Calculated properties

| Crystal | Space group | Functional | Computed smallest direct gap [eV] |
|---|---|---|---|
| LiAlO2 | P41212 | LDA | 4.631 |